Calculated properties

thermal ALD of Mo on Mo(110) using MoO2(acac)2 followed by SiH4, doses: 10 Pa for 2 s then 100 Pa for 10 s, with 5 s purges, acac: acetylacetonate by a mean-field microkinetic model on rev-vdW-DF2 (worse than guessing on published processes) (remark: this model missed its lab check; the model has no sink for the precursor's carbon, so any that stays limits growth; no growth of Mo, with solid Si favoured; that may be false, as this functional puts deposition too far uphill; not yet steady) → net areal density of Mo atoms added per cycle at 400 °C 0.0054 atoms/nm²
bare RuAl(110), surface Ru atom (bonded to H, 6 Al and 4 Ru; level with the adsorbate-free surface's top heavy atom) beside reacted SiHCl3 (split into Cl2Si (on Ru), H (on Ru) and Cl (on Al and Ru)), coverage 1.00 per nm² by r²SCAN ΔSCF on r²SCAN+rVV10 geometries (remark: its lab check passed, but had no case like this; its calibration, in a metal, may not carry over; other products may be lower) → binding energy E_b of the ruthenium 3d5/2 level with respect to the Fermi energy after calibration to one experimental line 278.61 eV
gas-phase DEA reaction e⁻ + MoCl → Mo⁻ + Cl by r²SCAN-D4//ωB97X-D3(BJ) (remark: not checked against measurements) → 0 K thermochemical threshold energy 3.44 eV
gas-phase reaction TiCp2HMe → TiCp2 + CH4 by ωB97M-V//PBE0-D3(BJ) (remark: not checked against measurements; unsure, as CCSD(T) disagrees) → reaction enthalpy change, ΔH_rxn (298 K) -23.5 kJ mol⁻¹, ΔG_r at 298 K and 1 bar -70 kJ mol⁻¹, ΔG_r at 500 K and 1 bar -100 kJ mol⁻¹, ΔG_r at 700 K and 1 bar -127 kJ mol⁻¹